Calculated properties

crystal & symmetry & system & theory & remark & result & experiment \\
\hline
calcium/SiGe(001) interface & - & - & DFT (r2SCAN) & - & specific interfacial energy -0.96 J/m² & - \\
C & Fd-3m, no. 227 & - & DFT (r2SCAN) & a coarse k-mesh leaves it low & relative permittivity (electronic part) 5.8 & electronic permittivity 5.76 (diamond) \\
cubic thulium oxide (110)/rhombohedral germanium telluride (11-20) junction & - & - & r2SCAN+rVV10 with HSE06 band edges & 4f levels left out & hole barrier from Tm2O3 into GeTe -3.35 eV; electron barrier from GeTe into Tm2O3 1.59 eV & - \\
BaxSr1−xTiO3 (x = 0.5)/lanthanum scandate heterostructure, strained to Ba0.5Sr0.5TiO3 (001) & - & - & a dielectric-dependent hybrid+SOC & - & hole barrier from Ba0.5Sr0.5TiO3 into LaScO3 0.218 eV; calculated band gap E_g of Ba0.5Sr0.5TiO3 3.286 eV; calculated band gap E_g of LaScO3 6.211 eV & - \\
La dopant on the interfacial Ni site of the NiSi(001)/Si(001) contact & - & 1.12×10¹⁴ cm⁻² & hybrid DFT (HSE06) & another sort of site lies lower; the contact is strongly strained; an idealized interface; the same calculation in r2SCAN failed its lab check & ΔE (main interface site → interfacial interstitial site) -0.29 eV; E(X_Ni, interface) − E(X, main interface site) 0.00 eV; energy difference ΔE (Ni site in the bulk-like region of NiSi minus main interfacial site) 4.37 eV & - \\
orthorhombic AuSn4(001)/zircon-type zirconium silicate (100) stack & - & - & r2SCAN+rVV10 with HSE06 band edges & this method failed a lab check: a barrier's change between two metals on one substrate & Schottky barrier to the conduction band 1.90 eV; Schottky barrier to the valence band 4.59 eV & - \\
hexagonal titanium(0001) on top of trigonal Mg4Ta2O9(0001) & - & - & r2SCAN+rVV10 & this method failed a lab check: work of separation & W_sep 2.26 J/m² & - \\
P-3m1 Ta2C(0001) on P63/mmc InSe(0001) & - & - & r2SCAN+rVV10 with HSE06 band edges & this method failed a lab check: a barrier's change between two metals on one substrate & Schottky barrier to the conduction band 0.55 eV; Schottky barrier to the valence band 0.57 eV & - \\
Si→In substitution at the TiSi(101)/Si(001) junction interface & - & 1.69×10¹⁴ cm⁻² & DFT (r2SCAN) & an idealized interface; this method failed its lab check & n-type Schottky barrier height 0.46 eV; Schottky barrier height to p-type material, φ_Bp 0.32 eV & - \\
C15 ZrW2(111) on top of α-Mg3Sb2(0001) & - & - & r2SCAN+rVV10 & this method failed a lab check: work of separation & W_sep 3.12 J/m² & - \\
silver(001)/Sr-terminated strontium hafnate (010) (orthorhombic perovskite type) stack & - & - & r2SCAN+rVV10 & this method failed a lab check: a work of adhesion's change between two substrates & W_sep 0.85 J/m²; adhesion work (no more than twice the surface energy of the metal) 0.85 J/m²; contact angle θ 110 deg & - \\
amorphous B2Si2O7 on a gallium nitride substrate & - & - & DFT (r2SCAN) & a learned potential made the glass & dielectric film density 1.890 g cm⁻³; ε_∞ of the gate dielectric 2.024 & - \\
P21/m ZrS3(001) on Pnma CaMnO3(100) & - & - & r2SCAN+rVV10 with HSE06 band edges & - & hole barrier from ZrS3 into CaMnO3 0.58 eV; electron barrier from CaMnO3 into ZrS3 0.64 eV & - \\
dinickel boride/silicon(111) interface & - & - & DFT (r2SCAN) & - & specific interfacial energy 0.41 J/m² & - \\
hexagonal molybdenum disulfide (0001) on top of rhombohedral ZnPdF6(01-12) & - & - & r2SCAN+rVV10 & - & W_sep 0.29 J/m²; shortest distance across the interface 2.77 Å; interface dipole (ID) -2.01 eV & - \\
titanium dioxide (110) (P42/mnm)/orthorhombic Ba2ZnSb2(110) junction & - & - & r2SCAN+rVV10 with HSE06 band edges & - & hole barrier from TiO2 into Ba2ZnSb2 -3.08 eV; electron barrier from Ba2ZnSb2 into TiO2 -0.32 eV & - \\